First-principles data

We ran a mean-field microkinetic model on rev-vdW-DF2 (worse than guessing on published processes) on thermal ALD of Rh on Rh(111) from Rh(EtCp)(CO)2, then NH3, then H2 (doses: 10 Pa for 2 s then 100 Pa for 10 s then 100 Pa for 10 s, with 5 s purges) (remark: this model missed its lab check; the model has no sink for the precursor's carbon, so any that stays limits growth; no sign that the precursor is stable; the precursor may go on decomposing, so the real window may end far lower; the film may be impure; by-products leave only because the model's crowding weakens their binding; the window has gaps) and found that its upper temperature limit of the ALD window (scanned from 50 to 400 °C) is 400 °C.